Simulation summary

[VASP (PBEsol, Makov-Payne)] HfO₂ with a four-coordinated vacancy next to titanium under Δμ(O) = −3.8 eV conditions (remark: Fermi level 2 eV below the conduction edge): defect formation energy = 1.32 eV